{"compound": "BeZn3Se4", "space_group": "I-42m", "system": "(110) surface, terminated by ZnBeSe2 over Se, from the bulk band edges", "method": "hybrid DFT (HSE06)", "electron affinity [eV]": 3.40}
{"compound": "stannite-type ZnCu2GeS4", "system": "Al_Ge defect, in the growth that favours it most", "method": "r2SCAN with HSE06 band edges", "formation energy with Fermi level in mid gap [eV]": 0.22}
{"compound": "V0.062Mg0.938S", "space_group": "Fm-3m", "system": "disordered solid solution", "method": "DFT (r2SCAN)", "mean nearest neighbour distances (Mg–S) [Å]": 2.60, "mean nearest neighbour distances (V–S) [Å]": 2.57}
{"compound": "ZnCdMg30O32", "space_group": "P4/mmm", "system": "(100) surface, terminated by Mg8O8 over Mg8O8 and Mg8O8, from the bulk band edges", "method": "hybrid DFT (HSE06)", "electron affinity [eV]": 0.14}
{"compound": "AlAgSeS", "space_group": "I212121", "system": "(101) surface, terminated by Se over Al and, on the other side, terminated by Ag over S", "method": "DFT (r2SCAN)", "mean surface energy [J/m²]": 0.49, "filled surface states above valence top [eV]": 0.18, "mean tensile surface stress averaged over directions [N/m]": -0.1}
{"compound": "Al3Pt2", "space_group": "P-3m1", "system": "(01-11) surface, terminated by Al over Pt", "method": "DFT (r2SCAN)", "work function [eV]": 4.41}
{"compound": "Cs2Te3", "space_group": "Cmc21", "system": "H_i defect", "method": "r2SCAN+rVV10 with HSE06 band edges", "unpaired electrons (charge +1)": 0.00, "unpaired electrons (charge 0)": 1, "unpaired electrons (charge -1)": 0.00}
{"compound": "α-MnSe", "observed": "formation enthalpy = -37 kcal/mol (298 K)", "method": "DFT (r2SCAN)", "energy of formation [eV/atom]": -0.90}